1. W<sub>2</sub>OF<sub>8</sub> [P2/c, no. 13]: r²SCAN+U+rVV10 shifted to the HSE06 gap n(589 nm) nearly ⊥ ab 1.72, refractive index at 589 nm for light polarized along b 1.97, n(589 nm) at 7° from the a axis 2.82
2. PbMgI<sub>4</sub> [C2/m, no. 12]: r²SCAN+rVV10 shifted to the HSE06 gap n(589 nm) at 17° from the a axis 2.34, refractive index at 589 nm for light polarized along b 2.42, index of refraction at 589 nm for light polarized 11° from the c-axis 2.51
3. RbUCl<sub>5</sub> [C2/c, no. 15]: r²SCAN+U shifted to the HSE06 gap index of refraction at 589 nm for light polarized 12° from the c-axis 1.64, refractive index at 589 nm for light polarized along b 1.69, n(589 nm) at 35° from the a axis 1.70
4. Li<sub>3</sub>Dy<sub>2</sub>HoSe<sub>6</sub> [C2/m, no. 12]: r²SCAN shifted to the HSE06 gap refractive index along c* at a wavelength of 589 nm 2.54, refractive index at 589 nm for light polarized along b 2.69, refractive index along the a axis at 589 nm 2.69